Computed values

TASK predicts that LuHfF7 [P21] has a calculated min. direct gap minus Eg (TASK mGGA) of 0.00 eV.
TASK predicts that Ca3BeTiN4 [#5] has a calculated min. direct gap minus Eg (TASK mGGA) of 0.11 eV.
TASK gives B2O3 (boron oxide) [#5] a calculated min. direct gap minus Eg (TASK mGGA) of 0.08 eV.
TASK predicts that MgCN2 [C2/m] has a calculated min. direct gap minus Eg (TASK mGGA) of 0.00 eV.
TASK predicts that RaSrHfO4 [#12] has a calculated min. direct gap minus Eg (TASK mGGA) of 0.00 eV.
TASK gives SrGd2Al2O7 [I4/mmm] a calculated min. direct gap minus Eg (TASK mGGA) of 0.44 eV.
TASK gives YZrF7 [#4] a calculated min. direct gap minus Eg (TASK mGGA) of 0.00 eV.
TASK gives MgTiN2 [#166] a calculated min. direct gap minus Eg (TASK mGGA) of 1.04 eV.
TASK gives LiCuNbBr7 [C2] a calculated min. direct gap minus Eg (TASK mGGA) of 0.00 eV.
TASK predicts that delafossite silver aluminate [#166] has a calculated min. direct gap minus Eg (TASK mGGA) of 1.62 eV.
TASK predicts that calcite-type aluminum orthoborate has a calculated min. direct gap minus Eg (TASK mGGA) of 0.07 eV.
TASK predicts that LiBS3 [Aea2] has a calculated min. direct gap minus Eg (TASK mGGA) of 0.00 eV.
TASK gives BaAlBO4 [#8] a calculated min. direct gap minus Eg (TASK mGGA) of 0.03 eV.
TASK predicts that AlNbN2 [#194] has a calculated min. direct gap minus Eg (TASK mGGA) of 0.34 eV.
TASK gives Li2RaSnS4 [#121] a calculated min. direct gap minus Eg (TASK mGGA) of 0.00 eV.
TASK predicts that Lu3AlO6 [#36] has a calculated min. direct gap minus Eg (TASK mGGA) of 0.08 eV.